transition-state theory with Eckart tunneling on ωB97M-V//ωB97X-D3(BJ) (ωB97X-V for some structures) run on vapor-phase conversion of RuCl₄ and Al(C₂H₅)₃ into Ru(C₂H₅)Cl₃ and Al(C₂H₅)₂Cl by exchange of ligands (remark: not checked against measurements; a ground state's spin is unsure; part of the path wasn't followed, so the barrier may be higher; overstated, as the saddle lies below the reactants) finished: common logarithm of the high-pressure limiting rate coefficient in cm³ molecule⁻¹ s⁻¹ at 100 °C = -10.8, common logarithm of the high-pressure limiting rate coefficient in cm³ molecule⁻¹ s⁻¹ at 200 °C = -11.7, common logarithm of the high-pressure limiting rate coefficient in cm³ molecule⁻¹ s⁻¹ at 300 °C = -12.3, common logarithm of the high-pressure limiting rate coefficient in cm³ molecule⁻¹ s⁻¹ at 400 °C = -12.7
transition-state theory with Eckart tunneling on CCSD(T)//ωB97X-D3(BJ) run on the gas-phase protolysis AlH(C2H5)2 + H2 → AlH2(C2H5) + C2H6 (remark: the same calculation in ωB97M-V missed its lab check on rates) finished: common logarithm of the high-pressure limiting rate coefficient in cm³ molecule⁻¹ s⁻¹ at 100 °C = -27.2, common logarithm of the high-pressure limiting rate coefficient in cm³ molecule⁻¹ s⁻¹ at 200 °C = -24.2, common logarithm of the high-pressure limiting rate coefficient in cm³ molecule⁻¹ s⁻¹ at 300 °C = -22.1, common logarithm of the high-pressure limiting rate coefficient in cm³ molecule⁻¹ s⁻¹ at 400 °C = -20.7
transition-state theory with Eckart tunneling on PW6B95-D3(BJ)//ωB97X-D3(BJ) run on gas-phase protolysis Ru(MeCp)2 + HCl → Ru(MeCp)Cl + MeCpH, MeCpH: 1-methylcyclopentadiene (remark: the same calculation in ωB97M-V missed its lab check on rates) finished: common logarithm of the high-pressure limiting rate coefficient in cm³ molecule⁻¹ s⁻¹ at 100 °C = -32.7, common logarithm of the high-pressure limiting rate coefficient in cm³ molecule⁻¹ s⁻¹ at 200 °C = -28.0, common logarithm of the high-pressure limiting rate coefficient in cm³ molecule⁻¹ s⁻¹ at 300 °C = -25.4, common logarithm of the high-pressure limiting rate coefficient in cm³ molecule⁻¹ s⁻¹ at 400 °C = -23.5
transition-state theory with Eckart tunneling on PW6B95-D3(BJ)//ωB97X-D3(BJ) run on protolytic elimination of CH₄ from Ta(CH₃)₃Cl₂ + HCl to form Ta(CH₃)₂Cl₃ in the gas phase (remark: the same calculation in ωB97M-V missed its lab check on rates) finished: common logarithm of the high-pressure limiting rate coefficient in cm³ molecule⁻¹ s⁻¹ at 100 °C = -18.0, common logarithm of the high-pressure limiting rate coefficient in cm³ molecule⁻¹ s⁻¹ at 200 °C = -17.0, common logarithm of the high-pressure limiting rate coefficient in cm³ molecule⁻¹ s⁻¹ at 300 °C = -16.3, common logarithm of the high-pressure limiting rate coefficient in cm³ molecule⁻¹ s⁻¹ at 400 °C = -15.7
transition-state theory with Eckart tunneling on CCSD(T)//ωB97X-D3(BJ) run on protolytic elimination of HF from SiF₄ + CH₃SH to form SiF₃SCH₃ in the gas phase (remark: the same calculation in ωB97M-V missed its lab check on rates) finished: common logarithm of the high-pressure limiting rate coefficient in cm³ molecule⁻¹ s⁻¹ at 100 °C = -37.8, common logarithm of the high-pressure limiting rate coefficient in cm³ molecule⁻¹ s⁻¹ at 200 °C = -32.7, common logarithm of the high-pressure limiting rate coefficient in cm³ molecule⁻¹ s⁻¹ at 300 °C = -29.4, common logarithm of the high-pressure limiting rate coefficient in cm³ molecule⁻¹ s⁻¹ at 400 °C = -27.0
transition-state theory with Eckart tunneling on PW6B95-D3(BJ)//ωB97X-D3(BJ) run on protolytic elimination of HF from SiF₄ + CH₃CH(CH₃)OH to form SiF₃OCH(CH₃)₂ in the gas phase (remark: the same calculation in ωB97M-V missed its lab check on rates) finished: common logarithm of the high-pressure limiting rate coefficient in cm³ molecule⁻¹ s⁻¹ at 100 °C = -24.2, common logarithm of the high-pressure limiting rate coefficient in cm³ molecule⁻¹ s⁻¹ at 200 °C = -22.2, common logarithm of the high-pressure limiting rate coefficient in cm³ molecule⁻¹ s⁻¹ at 300 °C = -20.9, common logarithm of the high-pressure limiting rate coefficient in cm³ molecule⁻¹ s⁻¹ at 400 °C = -19.9
transition-state theory with Eckart tunneling on ωB97M-V//ωB97X-D3(BJ) run on bimolecular oxidative-addition reaction between Pt(CH₃)₂(CO)₂(g) and H₂O(g) producing PtH(CH₃)₂(OH)(CO)₂(g) (remark: this method missed its lab check on rates; may be far slower at low pressure) finished: common logarithm of the high-pressure limiting rate coefficient in cm³ molecule⁻¹ s⁻¹ at 100 °C = -54.1, common logarithm of the high-pressure limiting rate coefficient in cm³ molecule⁻¹ s⁻¹ at 200 °C = -45.6, common logarithm of the high-pressure limiting rate coefficient in cm³ molecule⁻¹ s⁻¹ at 300 °C = -40.0, common logarithm of the high-pressure limiting rate coefficient in cm³ molecule⁻¹ s⁻¹ at 400 °C = -36.0
transition-state theory with Eckart tunneling on CCSD(T)//ωB97X-D3(BJ) run on vapor-phase conversion of HfI₄ and GeH₄ into HfHI₃ and GeH₃I by exchange of ligands (remark: not checked against measurements; its basis overbinds saddles with such heavy atoms, so the barrier is probably too low) finished: common logarithm of the high-pressure limiting rate coefficient in cm³ molecule⁻¹ s⁻¹ at 100 °C = -30.9, common logarithm of the high-pressure limiting rate coefficient in cm³ molecule⁻¹ s⁻¹ at 200 °C = -27.2, common logarithm of the high-pressure limiting rate coefficient in cm³ molecule⁻¹ s⁻¹ at 300 °C = -24.7, common logarithm of the high-pressure limiting rate coefficient in cm³ molecule⁻¹ s⁻¹ at 400 °C = -23.0
transition-state theory with Eckart tunneling on ωB97M-V//ωB97X-D3(BJ) run on the gas-phase oxidative addition CoH(PF3)3 + CH4 → CoH2(CH3)(PF3)3 (remark: this method missed its lab check on rates; may be far slower at low pressure) finished: common logarithm of the high-pressure limiting rate coefficient in cm³ molecule⁻¹ s⁻¹ at 100 °C = -19.1, common logarithm of the high-pressure limiting rate coefficient in cm³ molecule⁻¹ s⁻¹ at 200 °C = -17.9, common logarithm of the high-pressure limiting rate coefficient in cm³ molecule⁻¹ s⁻¹ at 300 °C = -17.1, common logarithm of the high-pressure limiting rate coefficient in cm³ molecule⁻¹ s⁻¹ at 400 °C = -16.4
transition-state theory with Eckart tunneling on PW6B95-D3(BJ)//ωB97X-D3(BJ) run on gas-phase abstraction Sc(Me-amd)3 + H → Sc(CH3NC(CH3)NCH2)(Me-amd)2 + H2, Me-amd: N,N'-dimethylacetamidinate (remark: not checked against measurements) finished: common logarithm of the high-pressure limiting rate coefficient in cm³ molecule⁻¹ s⁻¹ at 100 °C = -10.3, common logarithm of the high-pressure limiting rate coefficient in cm³ molecule⁻¹ s⁻¹ at 200 °C = -10.3, common logarithm of the high-pressure limiting rate coefficient in cm³ molecule⁻¹ s⁻¹ at 300 °C = -10.3, common logarithm of the high-pressure limiting rate coefficient in cm³ molecule⁻¹ s⁻¹ at 400 °C = -10.2
transition-state theory with Eckart tunneling on PBE0-D3(BJ)//ωB97X-D3(BJ) run on gas-phase ligand exchange via proton transfer RuF₅ + (CH₃)₂NNH₂ → Ru(CH₃N(CH₃)NH)F₄ + HF (remark: the same calculation in ωB97M-V missed its lab check on rates; in ωB97M-V at 300 °C it's limited by collisions, so only an upper bound; needs a change of spin, so may be far slower; overstated, as the saddle lies below the reactants) finished: log10 k_inf (quartet channel, T = 100 °C, k_inf in cm3 molecule-1 s-1) = -9.5, log10 k_inf (quartet channel, T = 200 °C, k_inf in cm3 molecule-1 s-1) = -9.4, log10 k_inf (quartet channel, T = 300 °C, k_inf in cm3 molecule-1 s-1) = -9.4, log10 k_inf (quartet channel, T = 400 °C, k_inf in cm3 molecule-1 s-1) = -9.4
transition-state theory with Eckart tunneling on PBE0-D3(BJ)//ωB97X-D3(BJ) run on gas-phase silylation NbH3Cp2 + Si2H6 → NbH2(SiH3)Cp2 + SiH4 (remark: not checked against measurements) finished: common logarithm of the high-pressure limiting rate coefficient in cm³ molecule⁻¹ s⁻¹ at 100 °C = -39.6, common logarithm of the high-pressure limiting rate coefficient in cm³ molecule⁻¹ s⁻¹ at 200 °C = -34.3, common logarithm of the high-pressure limiting rate coefficient in cm³ molecule⁻¹ s⁻¹ at 300 °C = -30.8, common logarithm of the high-pressure limiting rate coefficient in cm³ molecule⁻¹ s⁻¹ at 400 °C = -28.4
transition-state theory with Eckart tunneling on ωB97M-V//ωB97X-D3(BJ) run on protolytic elimination of HCl from SiCl₂(NH₂)₂ + NH₃ to form SiCl(NH₂)₃ in the gas phase (remark: this method missed its lab check on rates) finished: common logarithm of the high-pressure limiting rate coefficient in cm³ molecule⁻¹ s⁻¹ at 100 °C = -15.5, common logarithm of the high-pressure limiting rate coefficient in cm³ molecule⁻¹ s⁻¹ at 200 °C = -15.1, common logarithm of the high-pressure limiting rate coefficient in cm³ molecule⁻¹ s⁻¹ at 300 °C = -14.9, common logarithm of the high-pressure limiting rate coefficient in cm³ molecule⁻¹ s⁻¹ at 400 °C = -14.7
transition-state theory with Eckart tunneling on PW6B95-D3(BJ)//ωB97X-D3(BJ) run on homogeneous gas reaction SiF₄ + GeH₂ → GeH₂FSiF₃ (bond insertion) (remark: the same calculation in ωB97M-V missed its lab check on rates; may be far slower at low pressure) finished: common logarithm of the high-pressure limiting rate coefficient in cm³ molecule⁻¹ s⁻¹ at 100 °C = -18.5, common logarithm of the high-pressure limiting rate coefficient in cm³ molecule⁻¹ s⁻¹ at 200 °C = -17.3, common logarithm of the high-pressure limiting rate coefficient in cm³ molecule⁻¹ s⁻¹ at 300 °C = -16.5, common logarithm of the high-pressure limiting rate coefficient in cm³ molecule⁻¹ s⁻¹ at 400 °C = -15.9
transition-state theory with Eckart tunneling on PBE0-D3(BJ)//ωB97X-D3(BJ) run on the gas-phase insertion SiH(N(CH3)2)3 + SiF2 → CH3N(CH3)Si(N(CH3)2)(SiHF2)N(CH3)CH3 (remark: the same calculation in ωB97M-V missed its lab check on rates; may be far slower at low pressure) finished: common logarithm of the high-pressure limiting rate coefficient in cm³ molecule⁻¹ s⁻¹ at 100 °C = -22.6, common logarithm of the high-pressure limiting rate coefficient in cm³ molecule⁻¹ s⁻¹ at 200 °C = -21.0, common logarithm of the high-pressure limiting rate coefficient in cm³ molecule⁻¹ s⁻¹ at 300 °C = -19.9, common logarithm of the high-pressure limiting rate coefficient in cm³ molecule⁻¹ s⁻¹ at 400 °C = -19.1
transition-state theory with Eckart tunneling on PW6B95-D3(BJ)//ωB97X-D3(BJ) run on vapor-phase conversion of MoBr₄ and SiH₂Cl₂ into MoHBr₃ and SiHBrCl₂ by exchange of ligands (remark: not checked against measurements; part of the path wasn't followed, so the barrier may be higher) finished: common logarithm of the high-pressure limiting rate coefficient in cm³ molecule⁻¹ s⁻¹ at 100 °C = -26.8, common logarithm of the high-pressure limiting rate coefficient in cm³ molecule⁻¹ s⁻¹ at 200 °C = -24.2, common logarithm of the high-pressure limiting rate coefficient in cm³ molecule⁻¹ s⁻¹ at 300 °C = -22.5, common logarithm of the high-pressure limiting rate coefficient in cm³ molecule⁻¹ s⁻¹ at 400 °C = -21.3
transition-state theory with Eckart tunneling on ωB97M-V//ωB97X-D3(BJ) run on reaction Sn(CH₃)₄(g) + SiH₃N(CH₃)₂(g) → Sn(N(CH₃)₂)(CH₃)₃(g) + SiH₃CH₃(g) (ligand exchange) (remark: not checked against measurements) finished: common logarithm of the high-pressure limiting rate coefficient in cm³ molecule⁻¹ s⁻¹ at 100 °C = -39.3, common logarithm of the high-pressure limiting rate coefficient in cm³ molecule⁻¹ s⁻¹ at 200 °C = -34.4, common logarithm of the high-pressure limiting rate coefficient in cm³ molecule⁻¹ s⁻¹ at 300 °C = -31.1, common logarithm of the high-pressure limiting rate coefficient in cm³ molecule⁻¹ s⁻¹ at 400 °C = -28.8
transition-state theory with Eckart tunneling on PW6B95-D3(BJ)//ωB97X-D3(BJ) run on gas-phase oxidative addition Mo(CH2CHCH2)Cp(CO) + CH4 → MoH(CH2CHCH2)(CH3)Cp(CO) (remark: the same calculation in ωB97M-V missed its lab check on rates; may be far slower at low pressure) finished: common logarithm of the high-pressure limiting rate coefficient in cm³ molecule⁻¹ s⁻¹ at 100 °C = -19.9, common logarithm of the high-pressure limiting rate coefficient in cm³ molecule⁻¹ s⁻¹ at 200 °C = -18.6, common logarithm of the high-pressure limiting rate coefficient in cm³ molecule⁻¹ s⁻¹ at 300 °C = -17.6, common logarithm of the high-pressure limiting rate coefficient in cm³ molecule⁻¹ s⁻¹ at 400 °C = -16.9
transition-state theory with Eckart tunneling on ωB97M-V//ωB97X-D3(BJ) run on vapor-phase conversion of RuF₅ and SiH(CH₃)₃ into RuHF₄ and SiF(CH₃)₃ by exchange of ligands (remark: not checked against measurements; in ωB97M-V at 300 °C it's limited by collisions, so only an upper bound; overstated, as the saddle lies below the reactants) finished: common logarithm of the high-pressure limiting rate coefficient in cm³ molecule⁻¹ s⁻¹ at 100 °C = -9.5, common logarithm of the high-pressure limiting rate coefficient in cm³ molecule⁻¹ s⁻¹ at 200 °C = -9.5, common logarithm of the high-pressure limiting rate coefficient in cm³ molecule⁻¹ s⁻¹ at 300 °C = -9.4, common logarithm of the high-pressure limiting rate coefficient in cm³ molecule⁻¹ s⁻¹ at 400 °C = -9.4
transition-state theory with Eckart tunneling on r2SCAN-D4//ωB97X-D3(BJ) run on gas-phase ligand exchange Al(CH3)2Cl + Si(CH3)3(N(CH3)2) → Al(N(CH3)2)(CH3)2 + SiCl(CH3)3 (remark: not checked against measurements) finished: common logarithm of the high-pressure limiting rate coefficient in cm³ molecule⁻¹ s⁻¹ at 100 °C = -22.1, common logarithm of the high-pressure limiting rate coefficient in cm³ molecule⁻¹ s⁻¹ at 200 °C = -21.0, common logarithm of the high-pressure limiting rate coefficient in cm³ molecule⁻¹ s⁻¹ at 300 °C = -20.2, common logarithm of the high-pressure limiting rate coefficient in cm³ molecule⁻¹ s⁻¹ at 400 °C = -19.7
transition-state theory with Eckart tunneling on PBE0-D3(BJ)//ωB97X-D3(BJ) run on the gas-phase protolysis WO2(CH3O)Cl + CH3OH → WO2(CH3O)2 + HCl (remark: the same calculation in ωB97M-V missed its lab check on rates) finished: common logarithm of the high-pressure limiting rate coefficient in cm³ molecule⁻¹ s⁻¹ at 100 °C = -17.6, common logarithm of the high-pressure limiting rate coefficient in cm³ molecule⁻¹ s⁻¹ at 200 °C = -17.0, common logarithm of the high-pressure limiting rate coefficient in cm³ molecule⁻¹ s⁻¹ at 300 °C = -16.6, common logarithm of the high-pressure limiting rate coefficient in cm³ molecule⁻¹ s⁻¹ at 400 °C = -16.3
transition-state theory with Eckart tunneling on r2SCAN-D4//ωB97X-D3(BJ) run on vapor-phase conversion of Ti(CH₃)Cl₃ and AlH(CH₃)₂ into TiHCl₃ and Al(CH₃)₃ by exchange of ligands (remark: not checked against measurements; overstated, as the saddle lies below the reactants) finished: common logarithm of the high-pressure limiting rate coefficient in cm³ molecule⁻¹ s⁻¹ at 100 °C = -14.8, common logarithm of the high-pressure limiting rate coefficient in cm³ molecule⁻¹ s⁻¹ at 200 °C = -14.9, common logarithm of the high-pressure limiting rate coefficient in cm³ molecule⁻¹ s⁻¹ at 300 °C = -15.0, common logarithm of the high-pressure limiting rate coefficient in cm³ molecule⁻¹ s⁻¹ at 400 °C = -15.1
transition-state theory with Eckart tunneling on CCSD(T)//ωB97X-D3(BJ) run on vapour-phase ligand metathesis SiH₂Cl₂ + SiH₄ → 2 SiH₃Cl (remark: not checked against measurements) finished: common logarithm of the high-pressure limiting rate coefficient in cm³ molecule⁻¹ s⁻¹ at 100 °C = -39.1, common logarithm of the high-pressure limiting rate coefficient in cm³ molecule⁻¹ s⁻¹ at 200 °C = -33.5, common logarithm of the high-pressure limiting rate coefficient in cm³ molecule⁻¹ s⁻¹ at 300 °C = -29.8, common logarithm of the high-pressure limiting rate coefficient in cm³ molecule⁻¹ s⁻¹ at 400 °C = -27.1
transition-state theory with Eckart tunneling on PW6B95-D3(BJ)//ωB97X-D3(BJ) run on gas-phase abstraction Ru(PhEt)(chd) + F → Ru(cyclo[C(CHCH3)CHCHCHCHCH])(chd) + HF, PhEt: ethylbenzene, chd: 1,3-cyclohexadiene (remark: not checked against measurements; in ωB97M-V at 300 °C it's limited by collisions, so only an upper bound; overstated, as the saddle lies below the reactants) finished: common logarithm of the high-pressure limiting rate coefficient in cm³ molecule⁻¹ s⁻¹ at 100 °C = -9.3, common logarithm of the high-pressure limiting rate coefficient in cm³ molecule⁻¹ s⁻¹ at 200 °C = -9.2, common logarithm of the high-pressure limiting rate coefficient in cm³ molecule⁻¹ s⁻¹ at 300 °C = -9.2, common logarithm of the high-pressure limiting rate coefficient in cm³ molecule⁻¹ s⁻¹ at 400 °C = -9.2